Q: What does r2SCAN+rVV10 give for polar orthorhombic (Pca21) ZrO2 with Al on 6.25% of the cation sites and Cl on 3.12% of the anion sites (stress-free, one quasi-random Zr30Al2O62Cl2 cell)?
A: The effective coordination number around Al is 5.3, the average bond distance of Al to its bonded neighbors is 1.925 angstrom, the effective coordination number around Zr is 6.4, the average bond distance of Zr to its bonded neighbors is 2.138 angstrom, the effective coordination number around O is 3.2 and the average bond distance of O to its bonded neighbors is 2.120 angstrom.

Q: What does r2SCAN+rVV10 give for zinc blende AlN with Ca on 2.08% of the cation sites and O on 2.08% of the anion sites (stress-free, one quasi-random Al47CaN47O cell)?
A: The effective coordination number around Al is 4.0, the average bond distance of Al to its bonded neighbors is 1.891 angstrom, the effective coordination number around Ca is 4.0, the average bond distance of Ca to its bonded neighbors is 2.189 angstrom, the effective coordination number around N is 4.0 and the average bond distance of N to its bonded neighbors is 1.892 angstrom.